DFT results

rev-vdW-DF2 + harmonic transition-state theory gives diffusion of subsurface C toward the Al/Sc-terminated Al<sub>3</sub>Sc(111) surface (1.1 C atoms/nm², from its most stable site 2.15 to 4.3 Å deep to that up to 2.15 Å deep) (remark: not checked against measurements; run without spin, though it may be magnetic) a log10 of the rate coefficient in 1/s at 200 °C of -4.7, a log10 of the rate coefficient in 1/s at 300 °C of -1.6 and a log10 of the rate coefficient in 1/s at 400 °C of 0.6.